Calculated properties

* bare W(110) versus amorphous Si3N4 with 4.3 NH2 and 4.3 NH per nm², initial uptake of bis(cyclopentadienyl)dimethylhafnium after the inhibitor 3-hexyne (100 Pa; a full layer wherever it stays), precursor at 10 Pa: transition-state theory on optB88-vdW//r2SCAN+rVV10 (no better than guessing on published processes) (remark: r2SCAN+rVV10 missed its lab check on sticking probabilities; first steps on ideal surfaces, not a film's selectivity; one patch of a glass that a learned potential made; the limits are for a further step that takes 1 s or no time; the slab has a lower form; this approach missed its lab check on selectivity; uptake on W(110) may be too low) log10 uptake-rate ratio, W(110) over Si₃N₄, at 350 °C (lower bound) -20.1, upper bound on log10 of the uptake-rate ratio, W(110) to Si₃N₄, at 350 °C -18.6